Simulation summary

Crystal, Symmetry, Case, Method, Result
CdBe2Te3, P42/mnm, (101) surface, r2SCAN+rVV10, surface energy 0.38 J/m2
Zn2GeON2, I-4m2, -, DD-RSH-CAM with spin-orbit coupling, "calculated smallest vertical gap relative to the band gap Eg, both from DD-RSH-CAM 0.00 eV"